According to r2SCAN with spin–orbit coupling, holes in CuBO2 (I-42d) (remark: The undoped crystal's own electrons and holes change the coefficient by 10 μV/K or more up to 10¹⁹ per cm³ at 900 K, and the second set's often at heavier doping and lower temperature too. Those values, of which some even have their sign reversed, hang on the gap, and on giving electrons and holes the same relaxation time. r2SCAN usually makes a gap too narrow. HSE06 gives these bands a gap of 2.85 eV; The holes are so heavy that they may hop rather than move in bands, which the calculation assumes) has a thermopower S with 1e+18 carriers/cm³ at 600 K of 893 uV/K, a thermopower S with 1e+19 carriers/cm³ at 600 K of 701 uV/K, a thermopower S with 1e+20 carriers/cm³ at 600 K of 503 uV/K and a thermopower S with 1e+21 carriers/cm³ at 600 K of 305 uV/K. At the r2SCAN with spin–orbit coupling level, free holes in ABW-type AlCsSiO₄ shows a thermopower S with 1e+18 carriers/cm³ at 600 K of 804 uV/K, a thermopower S with 1e+19 carriers/cm³ at 600 K of 605 uV/K, a thermopower S with 1e+20 carriers/cm³ at 600 K of 407 uV/K and a thermopower S with 1e+21 carriers/cm³ at 600 K of 209 uV/K. According to HSE06 with spin–orbit coupling, free holes in LaAlB₂O₆ (R3̄) has a thermopower S with 1e+18 carriers/cm³ at 600 K of 853 uV/K, a thermopower S with 1e+19 carriers/cm³ at 600 K of 655 uV/K, a thermopower S with 1e+20 carriers/cm³ at 600 K of 456 uV/K and a thermopower S with 1e+21 carriers/cm³ at 600 K of 258 uV/K. According to HSE06 with spin–orbit coupling, conduction electrons in CaBa₂C₆O₆N₆ (R3̄) has a thermopower S with 1e+18 carriers/cm³ at 600 K of -796 uV/K, a thermopower S with 1e+19 carriers/cm³ at 600 K of -597 uV/K, a thermopower S with 1e+20 carriers/cm³ at 600 K of -399 uV/K and a thermopower S with 1e+21 carriers/cm³ at 600 K of -202 uV/K.